- ZrRhAl2 (Cmcm): PBEsol room-temperature resistivity 42.3 μΩ cm